Calculated properties

Compound	Symmetry	System	Theory	Remark	Result
LaY3Hf2Zr2O14	C2/m	-	HSE06 hybrid DFT	doubtful: it includes the strain energy of another functional's geometry	LaY$_{3}$Hf$_{4}$O$_{14}$–LaY$_{3}$Zr$_{4}$O$_{14}$ mixing energy (R$\bar{3}$m endmembers as reference) -0.070 meV per atom
SrHgSn	P6$_{3}$mc	-	r2SCAN meta-GGA	-	electronic density of states near the Fermi level (within about 0.2 eV) 0.134 states/eV per atom
ZrTiSe4	P2/m	Sn substituting for Se (next to 1 Ti and 2 Zr), 1 in 16	MS-B86bl	doubtful: it includes the strain energy of another functional's geometry	ΔE$_{sub}$ 2.36 eV
RbAgInCl$_{6}$ (100) surface	C2	10.4 Å film	DFT (PBEsol)	-	surface energy 0.12 J m-2